Simulation summary

We ran HSE06 on r2SCAN+rVV10 geometries on a free-standing (101) film of 6 cation layers cut from polar orthorhombic (Pmn21) HfO2 (indexed on a 3.4 × 5.1 × 3.8 Å cell, with 1 × (F⁻ added on the positive face and O replaced by F on the negative face) per 26 Å² cell) (remark: not checked against measurements; it may have no barrier to the lower form; only metastable; the k-mesh can miss a band edge) and found that its ionisation energy of the positively polarised face is 7.67 eV, its IP (P⁻ surface) is 7.58 eV, its EA (positive polar face) is 2.95 eV, its EA (negative polar face) is 2.86 eV and its theoretical band gap E_g (counting any surface states) is 4.7 eV.